According to vdW-DF-cx, the neutral Ga vacancy (site 2 of 3) in Ga3Al4As6Sb (Imm2, #44) (28-atom cell, from the pure elements) (remark: doubtful: it includes the strain energy of another functional's geometry) has a defect formation energy of 3.2 eV.

At the HSE06 hybrid DFT level, Ge substituting for As in Sc2Pt8As (P4/mmm) (1 in 4) shows a density of states within about 0.4 eV of the Fermi level of 0.321 states/eV per atom.

At the HSE06 hybrid DFT level, BaZn3Ga4 (P4/mmm) (remark: doubtful) shows a density of states within about 0.4 eV of the Fermi level of 0.316 states/eV per atom.

According to r2SCAN meta-GGA, Hf2AsP(11-20) surface (R3m, #160) (7.3 Å film) has a surface energy of 1.8 J/m².

At the r2SCAN meta-GGA level, a neutral Mo-on-Cr antisite defect in MoCr2 (Fd-3m, #227) (24-atom cell, Mo-rich) shows a defect formation energy of 0.8 eV.

At the DFT (PBEsol) level, the (11-20) surface of MgCdZn2Te4 (P3m1) (4.4 Å film) shows a theoretical band gap of 2.6 eV.

At the rVV10 level, Cu substituting for Ti in TiS3 (P21/m) (1 in 8) shows a substitution energy of 5.0 eV.

According to DFT-LDA, a P substitutional on Si (site 5 of 5) in Ge5Si5C2 (P1, #1) (1 in 10) has a density of states within about 0.4 eV of the Fermi level of 0.224 states/eV per atom.